DFT results

tetragonal intermetallic RhPt2Cu4Ni in I4/mmm
functional: MACE-MPA-0 (machine-learned potential)
bulk elastic modulus: 168 GPa